formula	symmetry	system	theory	remark	result
ZrVPb	No. 139	-	r²SCAN	-	density of states within about 0.2 eV of the Fermi energy 0.623 states/eV per atom
CsRbCdCa2O4	No. 8	-	GGA-PBEsol	-	cell volume per atom 19.6 Å³/atom
Sc6AlN7	No. 71	(001) biaxial strain, ε_∥ = +1.6%, ε_⊥ = 0	HSE06	-	calculated energy band gap 1.17 eV
Ag2Si	No. 129	-	vdW-DF3-opt1	-	formation enthalpy 0.25 eV atom⁻¹
Sr2YInAg2Se6	No. 8	-	GGA-PBEsol	-	average electron effective mass 0.12 m₀
Ag2CuNbTe4	No. 111	-	r²SCAN	-	average electron effective mass 1.06 m₀
Ba2TeCl2	No. 164	-	WC	doubtful	hole effective mass m_h* harmonically averaged over directions 1.602 m₀
ordered Hf0.5Ti0.5Au	No. 99	-	r2SCAN+D3(BJ)-ATM	-	cell volume per atom 17.9 Å³/atom
MgInAlTe4	No. 82	ε = +2% along [100], all other strain components zero	GGA-PBEsol	-	calculated energy band gap 1.35 eV
Ag2CdPbS2Se2	No. 42	-	HSE12+SOC	doubtful	calculated minimum vertical band gap 0.527 eV
In2Se	No. 164	-	MS2	doubtful: it includes the strain energy of another functional's geometry	formation enthalpy -0.26 eV atom⁻¹
W2AlC	P63/mmc	-	TM	-	cell volume per atom 13.0 Å³/atom
RbKMg2As2	No. 99	-	PBEsol+D3(BJ)	-	average electron effective mass 0.15 m₀
VAu5	No. 10	under biaxial strain of +0.75% in the (001) plane	optB88-vdW	-	calculated energy band gap 0.00 eV
CsLiMnTe2	I-4m2	+1.6% biaxial strain in the (001) plane, other dimensions held	LDA+U+SOC	not the ground state	net magnetization 1.00 μ_B/atom
SrBiSe3	C2/m	-	LDA	-	formation enthalpy -0.98 eV atom⁻¹
Au2PdCuIn2	No. 115	-	r2SCAN-L	-	density of states within about 0.2 eV of the Fermi energy 0.341 states/eV per atom
ordered Mg0.5Zn0.5Cu	No. 123	-	HSE06	-	calculated energy band gap 0.00 eV
InB3As4	No. 160	at 10 GPa	PET-MAD-S 1.6 (machine-learned potential)	without LO-TO splitting	highest phonon wavenumber at q = 0 (without LO–TO splitting) 742 cm⁻¹
cubic perovskite SrFeO3	Pm-3m	-	r²SCAN	-	cell volume per atom 11.2 Å³/atom
NbMoS2Se2	No. 187	-	rSCAN	doubtful: it includes the strain energy of another functional's geometry	formation enthalpy -0.99 eV atom⁻¹
LuWO4	P2/c	-	PET-OMAD-S (machine-learned potential)	-	lowest optical-branch frequency at the BZ center (negative for an imaginary mode) 57.07 cm⁻¹
PbB2Se3S	C2	-	r²SCAN	-	cell volume per atom 21.6 Å³/atom
ZrHf2B6	No. 191	-	r²SCAN	-	cell volume per atom 10.0 Å³/atom
CsAlSe2	No. 40	-	GGA-PBEsol	without LO-TO splitting	highest phonon wavenumber at q = 0 (without LO–TO splitting) 438 cm⁻¹
Zn6SeSTe4	I222	-1.6% biaxial strain in the (010) plane	r²SCAN	-	lowest optical-branch frequency at the BZ center (negative for an imaginary mode) 50.65 cm⁻¹
K2Li4LaAcAs4	No. 12	-	HISS+SOC	-	calculated minimum vertical band gap 1.611 eV
Ba2Mg3Al	No. 166	-	GGA-PBEsol	-	elastic modulus C33 49.44 GPa; elastic modulus C44 16.01 GPa; isotropic Poisson ratio (VRH) 0.252; longitudinal sound velocity v_l (polycrystalline) 3.796 km/s; polycrystalline transverse sound velocity 2.186 km/s; Debye temperature from elastic constants 232.1 K
MgCr2O5	Cmcm	on the lattice of MgV2O5	HSE06	-	calculated energy band gap 0.00 eV
InAl3P2Sb2	No. 160	under biaxial strain of +0.5% in the (0001) plane	PET-OMat-S (machine-learned potential)	-	strain energy E_s 0.527 meV/atom; direction-averaged in-plane stress σ_ip (positive for tension) 0.614 GPa
HfAuAl	P63/mmc	-	SCAN	-	density of states within about 0.2 eV of the Fermi energy 0.597 states/eV per atom
GaB2P3	No. 156	under biaxial strain of -0.8% in the (0001) plane	r2SCANh	-	calculated energy band gap 0.65 eV